{"compound": "thermal ALD of CoSi2 on Co/Si-terminated CoSi2(110) from Co(EtCp)2, then SiH3CH3", "system": "doses: 10 Pa for 2 s then 100 Pa for 10 s, with 5 s purges", "method": "a mean-field microkinetic model on r2SCAN+rVV10//rev-vdW-DF2 (worse than guessing on published processes)", "remark": "this model missed its lab check; growth from the precursor alone may be false; the model has no sink for the precursor's carbon, so any that stays limits growth; no growth of CoSi2, with solid C favoured; that may be false, as this functional puts deposition too far uphill", "net Co deposition per ALD cycle at 200 °C [atoms/nm²]": 0.00, "net Si deposition per ALD cycle at 200 °C [atoms/nm²]": 0.00, "net Co deposition per ALD cycle at 300 °C [atoms/nm²]": 0.00, "net Si deposition per ALD cycle at 300 °C [atoms/nm²]": 0.00}
{"compound": "thermal ALD of Co on Co(0001) from Co(Me-amd)2, then H2O", "system": "doses: 10 Pa for 2 s then 100 Pa for 10 s, with 5 s purges, Me-amd: N,N'-dimethylacetamidinate", "method": "a mean-field microkinetic model on RPBE//rev-vdW-DF2 (worse than guessing on published processes)", "remark": "this model missed its lab check; the model has no sink for the precursor's carbon, so any that stays limits growth; saturation is unsure, as dense layers rebuild the surface; no growth of Co; that may be false, as this functional puts deposition too far uphill", "net Co deposition per ALD cycle at 100 °C [atoms/nm²]": 0.00, "net Co deposition per ALD cycle at 200 °C [atoms/nm²]": 0.00, "net Co deposition per ALD cycle at 300 °C [atoms/nm²]": 0.00}